HSE06+D3 predicts that ZnYCsTe3 (space group Cmcm) has a computed lowest direct bandgap of 2.06 eV, a computed E_g (with SOC) of 1.73 eV, a D_calc of 5.51 g cm⁻³ and an energy above the lowest-energy combination of other phases of -17 meV per atom. Experimentally, it has a density of 5.229 g/cm³ (orthorhombic, 153 K, X-ray density). HSEsol predicts that HfSr2S4 (space group Pbam) has a computed lowest direct bandgap of 2.26 eV, a D_calc of 4.73 g cm⁻³ and an energy above the lowest-energy combination of other phases of 19 meV per atom.